Computed values

PET-MAD-S 1.6+D3(BJ) (machine-learned potential) predicts that orthorhombic C4H10N2O4 (space group P212121) (pressure: 4 GPa) has a min. optical phonon freq. at Γ (imag. as negative) of 49.18 1/cm.